Within LDA, LiCo2Si in Fm-3m is found to have a K_0 of 205 GPa.

Within PBEsol, post-perovskite MgGeO3 in Cmcm is found to have a ΔE_f of -2.12 eV per atom. In experiments on MgGeO3 (phase not stated), the formation enthalpy is -1208.3 kJ/mol (298 K).

Within PBEsol, barium strontium gold arsenide (BaSrAu₂As₂) in P-6m2, No. 187 (2 + 2 superlattice) is found to have a ΔE_f of -0.93 eV per atom.

A 2D form of HfSSe (two layers, parallel, Se over Hf) was studied in PBEsol (remark: doubtful), where its CBM depth below vacuum equals 5.23 eV.

Within AM05, ZrTiMo2Mg2C2 in P3m1 (2 + 2 superlattice) (remark: doubtful: it includes the strain energy of another functional's geometry) is found to have a ΔE_f of -0.28 eV per atom.

Within MGGAC, FePdNi4 in P-3m1 (1 + 1 superlattice) is found to have a net magnetization of 1.02 Bohr magnetons per atom.

hafnium ruthenium germanide (HfRuGe) in Pnma, No. 62 was studied in r²SCAN+SOC, where its DOS near E_F (about ±0.4 eV) equals 0.349 states/eV per atom.

Ti₂WAl₂Ga intermetallic in C2/m, No. 12 was studied in r²SCAN, where its ΔE_f equals -0.29 eV per atom.

Within PBEsol+DMFT, iron gallium germanide (Fe₂GaGe) in Fm-3m, No. 225 is found to have a calculated electronic band gap of 0.00 eV.

Within rev-vdW-DF2, ZrTaNbMoS₈ in Cm, No. 8 (1 + 1 superlattice) is found to have a DOS near E_F (about ±0.4 eV) of 0.544 states/eV per atom.

Ga₃P₂As in I-4m2, No. 119 was studied in PBEsol, where its average volume per atom equals 20.9 A^3/atom.

Within rSCAN, HfTiWAl₂Ga in Cm, No. 8 (1 + 1 superlattice) is found to have a calculated electronic band gap of 0.00 eV.

Within rMS-RPBEl, lutetium copper silicide (LuCuSi) in P6₃/mmc, No. 194 (remark: doubtful: it includes the strain energy of another functional's geometry) is found to have a ΔE_f of -0.61 eV per atom.

Within HSE06, HfZrAl intermetallic in C2/m, No. 12 (2 + 2 superlattice) is found to have a ΔE_f of -0.28 eV per atom.

Within r²SCAN, Lu₆Al₂CO in P4/mmm, No. 123 (2 + 2 superlattice) is found to have an average volume per atom of 20.2 A^3/atom.

Within optB86b-vdW, Zn₄S₂TeSe in I-4, No. 82 (1 + 1 superlattice) is found to have an average volume per atom of 22.6 A^3/atom.